Calculated properties

Within r2SCAN, BaCaAg₂P₂ (space group No. 164) is found to have a highest polar longitudinal frequency of 274 cm-1. Within r2SCAN, BaS₄O₁₃ (space group No. 15) is found to have a highest polar longitudinal frequency of 1440 cm-1. Within r2SCAN, Ba₂Si₅N₈ (space group No. 31) is found to have a highest polar longitudinal frequency of 1169 cm-1. Within r2SCAN, half-Heusler ScNiBi is found to have a highest polar longitudinal frequency of 239 cm-1. Sr3ZrV2O9 (space group C2) was studied in r2SCAN+U and HSE06, where its highest polar longitudinal frequency equals 843 cm-1. Within r2SCAN+U and HSE06, Mg₃V₄(PO₄)₆ (space group No. 2) is found to have a highest polar longitudinal frequency of 1267 cm-1. Within r2SCAN, Sr₂BN₂I (space group No. 11) is found to have a highest polar longitudinal frequency of 1773 cm-1. IrSbS₄ (space group No. 12) was studied in r2SCAN and r2SCAN+rVV10, where its highest polar longitudinal frequency equals 365 cm-1. Within r2SCAN and r2SCAN+rVV10, BaAu₂SiS₄ (space group No. 23) is found to have a highest polar longitudinal frequency of 520 cm-1. Within r2SCAN, Na₂Se₂O₇ (space group No. 2) is found to have a highest polar longitudinal frequency of 999 cm-1. Within r2SCAN, Ga₂GeS (space group No. 122) is found to have a highest polar longitudinal frequency of 313 cm-1. MnGaMoO₆ (space group No. 102) was studied in r2SCAN+U and HSE06, where its highest polar longitudinal frequency equals 772 cm-1. Within r2SCAN, Ir2Se3 (space group R-3c) is found to have a highest polar longitudinal frequency of 268 cm-1. Within PBEsol+U, CaRu2O6 (space group P-31m) is found to have a highest polar longitudinal frequency of 670 cm-1. Within r2SCAN and r2SCAN+rVV10, NbOCl₃ (niobium oxide trichloride) (space group No. 113) is found to have a highest polar longitudinal frequency of 869 cm-1. Within r2SCAN+U and HSE06, GaCrSbO₆ (space group No. 102) is found to have a highest polar longitudinal frequency of 806 cm-1. Within r2SCAN, La3AgSnS7 (space group P63) is found to have a highest polar longitudinal frequency of 400 cm-1. ZrCuSiAs-type LaZnAsO was studied in r2SCAN, where its highest polar longitudinal frequency equals 531 cm-1. AgAuAl₂Te₄ (space group No. 121) was studied in r2SCAN and r2SCAN+rVV10, where its highest polar longitudinal frequency equals 351 cm-1. ZnTi(SO4)3 (space group R3c) was studied in r2SCAN, where its highest polar longitudinal frequency equals 1307 cm-1. Within r2SCAN+U+rVV10 and HSE06, C₄H₈MnN₂O₆ (space group No. 15) is found to have a highest polar longitudinal frequency of 3381 cm-1. Within r2SCAN and r2SCAN+rVV10, C₁₂H₁₂N₁₀O₁₀S₂Zn (space group No. 2) is found to have a highest polar longitudinal frequency of 3273 cm-1. RbAg₃S₂ (space group No. 12) was studied in r2SCAN, where its highest polar longitudinal frequency equals 270 cm-1. Ca₃SiO₄Br₂ (space group No. 2) was studied in r2SCAN, where its highest polar longitudinal frequency equals 977 cm-1.